Simulation summary

r²SCAN+rVV10 gives KNbH$_2$Cl$_8$ (P$\bar{1}$, #2) a conduction-band effective mass of 5.90 m_e.

r²SCAN gives SrBi$_2$HfO$_6$ (R3, #146) a conduction-band effective mass of 0.99 m_e.

r²SCAN+rVV10 predicts that VS$_2$ (R3m, #160) has a conduction-band effective mass of 1.90 m_e.

r²SCAN+rVV10 gives Rb$_3$Cu$_3$As$_2$ (R$\bar{3}$m, #166) a conduction-band effective mass of 0.44 m_e.

r²SCAN predicts that chernovite (YAsO$_4$) has a conduction-band effective mass of 0.50 m_e.

r²SCAN+rVV10 predicts that C$_{16}$H$_{12}$BrFO$_2$S (P$\bar{1}$, #2) has a conduction-band effective mass of 6.60 m_e.

r²SCAN predicts that K$_2$CuCl$_2$F$_2$ (Cmce, #64) has a conduction-band effective mass of 8.50 m_e.

r²SCAN+rVV10 predicts that Rb$_3$Mg$_2$PuCl$_9$ (P$\bar{3}$m1, #164) has a conduction-band effective mass of 0.38 m_e.

r²SCAN+rVV10 predicts that NaAgSn$_2$Br$_6$ (R3, #146) has a conduction-band effective mass of 0.92 m_e.

r²SCAN+U+rVV10 gives SnV3Br8 (R-3m) a conduction-band effective mass of 3.90 m_e.

r²SCAN+rVV10 predicts that PrHIBr (P$\bar{3}$m1, #164) has a conduction-band effective mass of 1.40 m_e.

r²SCAN predicts that Na$_3$Gd$_2$(BO$_3$)$_3$ (Amm2, #38) has a conduction-band effective mass of 1.50 m_e.

r²SCAN+rVV10 gives LaHAt2 (P63/mmc) a conduction-band effective mass of 1.30 m_e.

r²SCAN+rVV10 predicts that C9H10N2O4 (P-1) has a conduction-band effective mass of 16.00 m_e.

r²SCAN+rVV10 predicts that CsFe$_2$S$_3$ (Cmcm, #63) has a conduction-band effective mass of 17.00 m_e.

r²SCAN+U predicts that Li$_4$MnO$_4$ (P$\bar{1}$, #2) has a conduction-band effective mass of 1.60 m_e.

r²SCAN+U gives Na$_2$Fe(AsO$_4$)(CO$_3$) (P2$_1$/m, #11) a conduction-band effective mass of 18.00 m_e.

r²SCAN predicts that CuVS2 (P63/mmc) has a conduction-band effective mass of 0.32 m_e.

r²SCAN+U predicts that RbVCl2F (P4/mmm) has a conduction-band effective mass of 1.70 m_e.

r²SCAN+U gives LaNiIrO$_6$ (P312, #149) a conduction-band effective mass of 2.20 m_e.

r²SCAN+rVV10 predicts that C$_{11}$H$_{10}$O$_5$ (P2$_1$, #4) has a conduction-band effective mass of 13.00 m_e.

r²SCAN gives tetragonal CoSr$_3$ON$_2$ (P4/mmm, #123) a conduction-band effective mass of 5.80 m_e.

r²SCAN predicts that SrEuTiO4 (I4mm) has a conduction-band effective mass of 2.70 m_e.

r²SCAN predicts that K$_2$Cd$_2$O$_3$ (P2$_1$/c, #14) has a conduction-band effective mass of 0.26 m_e.

r²SCAN+rVV10 predicts that CsHoIn$_2$Br$_6$ (R3, #146) has a conduction-band effective mass of 1.10 m_e.

HSE predicts that 2H-TaSe2 (P63/mmc) has a conduction-band effective mass of 1.80 m_e.

r²SCAN+U predicts that Li$_5$NiCl$_8$ (Cmmm, #65) has a conduction-band effective mass of 3.50 m_e.

r²SCAN gives Zn2NBr (Pna21) a conduction-band effective mass of 0.24 m_e.

r²SCAN+rVV10 gives K2PdBr2Cl2 (Cmmm) a conduction-band effective mass of 0.81 m_e.

r²SCAN predicts that CsTlTiO$_3$ (Cmcm, #63) has a conduction-band effective mass of 1.70 m_e.

r²SCAN+rVV10 predicts that LiTlAl$_2$Br$_8$ (P$\bar{3}$, #147) has a conduction-band effective mass of 1.60 m_e.

r²SCAN+rVV10 predicts that Cs$_4$GeTe$_6$ (P2$_1$/c, #14) has a conduction-band effective mass of 0.97 m_e.